Simulation summary

IrB (space group P4/nmm), (100) surface, 17.1 Å film by GGA-PBEsol → specific surface energy 2.63 J/m^2
ordered In0.125Ga0.875As0.25Sb0.75 (space group P1), v_Ga^× (site 1 of 7), supercell of 32 atoms by GGA-PBEsol → theoretical electronic gap between occupied and empty levels 0.000 eV
Ag4Al2Ga (space group Pm) by PET-MAD-S 1.6 (machine-learned potential) → volume 16.7 Å³ per atom
Al2As3B3Sb2 (space group C2), Sn_Al (site 2 of 2), sublattice concentration 1/10 by LDA → electronic DOS in a window of about ±0.4 eV centered on the Fermi energy 0.202 states/eV per atom
Au2GaSr (space group P6_3/mmc), Pt_Au, sublattice concentration 1/16 by r²SCAN → substitution energy E_sub -0.61 eV
FLaO3Se (space group P-1) by SevenNet-0 (machine-learned potential) → G_Hill 15.18 GPa, Young's modulus (Voigt–Reuss–Hill average) 40.53 GPa, ν_H 0.335, polycrystalline longitudinal sound velocity 3.933 km/s, polycrystalline transverse sound velocity 1.958 km/s, θ_D from the mean sound velocity 241.3 K
ordered CuAlS0.5Te1.5 (space group C2) by HSE06 → volume 25.1 Å³ per atom
FeK2O4Tl (space group I-4) by N12 (remark: not the ground state) → elastic stiffness c44 25.61 GPa, largest local magnetic moment (spin contribution) 3.639 μB, ν_H 0.366, polycrystalline longitudinal sound velocity 3.624 km/s, polycrystalline transverse sound velocity 1.664 km/s, θ_D from the mean sound velocity 214.9 K